With r2SCAN+rVV10, we obtain for the orthorhombic antipolar polymorph of Hf0.5Zr0.5O2 with Pbca symmetry (film constrained in plane to the (101) net of the polar phase, biaxially strained by +2%, own lowest-energy orientation, alloy modeled by one Hf16Zr16O64 SQS) (remark: not checked against measurements) a calculated E_gap of 4.37 eV.